Computed values

Crystal & System & Theory & Remark & Result \\
\hline
Si$_{36}$N$_{22}$C$_{28}$H$_{54}$ model of a-SiCN:H at 39 at% H & reaction Si-N + HBr → Si-Br + H-N of one molecule with one Si-N bond, at one 1.77 Å bond picked for a low transition state, with the attacked Si bonded to 1 H, 1 N and 2 C, and the leaving N to 1 H and 2 Si at angles of 114° and 121° to the bond & r2SCAN+rVV10 & the glass is a bond-switching model; the highest of 2 saddles & ZPE(TS) − ZPE(free gas) − ZPE(empty glass) 0.05 eV \\
organosilicate glass (SiCOH) with CH3/Si = 1/3 (Si$_{30}$C$_{10}$O$_{55}$H$_{30}$ model) & reaction Si-CH3 + H2 → Si-H + CH4 of one molecule with one Si-CH3 bond, at one 1.83 Å bond picked as typical, with the attacked Si bonded to 3 O and 1 C, and the leaving C to 3 H and 1 Si at angles of 110°, 111° and 112° to the bond & r2SCAN+rVV10 & the glass is a bond-switching model; other bonds change too & ZPE(TS) − ZPE(free gas) − ZPE(empty glass) 0.14 eV \\
a-SiBCN containing 8 at.% H (Si$_{28}$B$_{24}$N$_{54}$C$_8$H$_{10}$ cell) & reaction Si-C + H2O → Si-OH + H-C of one molecule with one Si-C bond, at one 1.81 Å bond picked as typical, with the attacked Si bonded to 2 N and 2 C, and the leaving C to 2 B and 2 Si at angles of 81°, 104° and 132° to the bond & r2SCAN+rVV10 & the glass is a bond-switching model; other bonds change too; this glass's gap and easiest reactions may be those of defects; the attacked bond doesn't fully break & ZPE(TS) − ZPE(free gas) − ZPE(empty glass) -0.01 eV; ZPE correction to the reaction energy (from the gas-phase molecule and pristine glass) 0.11 eV \\
MgSiO$_3$ in the amorphous state & reaction Si-O + NH3 → Si-NH2 + H-O of one molecule with one Si-O bond, at one 1.62 Å bond picked as typical, with the attacked Si bonded to 4 O, and the leaving O to 1 Si and 3 Mg at angles of 80°, 128° and 139° to the bond & r2SCAN+rVV10 & a learned potential made the glass; other bonds change too; the highest of 3 saddles; counted from a lower form of the glass & ZPE(TS) − ZPE(free gas) − ZPE(empty glass) 0.08 eV \\
porous organosilicate glass (SiCOH) with two methyl groups to three Si (modelled as Si27C18O45H54) & reaction Si-CH3 + H2 → Si-H + CH4 of one molecule with one Si-CH3 bond, at one 1.84 Å bond picked for a low transition state, with the attacked Si bonded to 3 O and 1 C, and the leaving C to 3 H and 1 Si at angles of 110°, 111° and 111° to the bond & r2SCAN+rVV10 & the glass is a bond-switching model; other bonds change too & ZPE(TS) − ZPE(free gas) − ZPE(empty glass) 0.12 eV \\
TiO$_2$ in the amorphous state & reaction Ti-O + NH3 → Ti-NH2 + H-O of one molecule with one Ti-O bond, at one 1.92 Å bond picked as typical, with the attacked Ti bonded to 6 O, and the leaving O to 3 Ti at angles of 97° and 155° to the bond & r2SCAN+rVV10 & a learned potential made the glass; other bonds change too; the attacked bond doesn't fully break & ZPE(TS) − ZPE(free gas) − ZPE(empty glass) 0.02 eV; ZPE correction to the reaction energy (from the gas-phase molecule and pristine glass) 0.14 eV \\
amorphous Hf2Si2O5N2 & reaction Si-N + H2O → Si-OH + H-N of one molecule with one Si-N bond, at one 1.69 Å bond picked as typical, with the attacked Si bonded to 2 O and 2 N, and the leaving N to 3 Si at angles of 120° and 151° to the bond & r2SCAN+rVV10 & a learned potential made the glass; other bonds change too; the attacked bond doesn't fully break & ZPE(TS) − ZPE(free gas) − ZPE(empty glass) 0.02 eV; ZPE correction to the reaction energy (from the gas-phase molecule and pristine glass) 0.16 eV \\
amorphous HfSiO4 & reaction Hf-O + H2O → Hf-OH + H-O of one molecule with one Hf-O bond, at one 1.98 Å bond picked as typical, with the attacked Hf bonded to 6 O, and the leaving O to 1 Si and 1 Hf at an angle of 134° to the bond & r2SCAN+rVV10 & a learned potential made the glass; other bonds change too; the attacked bond doesn't fully break & ZPE(TS) − ZPE(free gas) − ZPE(empty glass) 0.09 eV; ZPE correction to the reaction energy (from the gas-phase molecule and pristine glass) 0.11 eV \\